orthorhombic Ge5Si4C (Imm2), point defect Si(Ge)^× (site 2 of 5), pure-element reservoirs, 50-atom supercell by DFT-PBEsol → formation energy -0.1 eV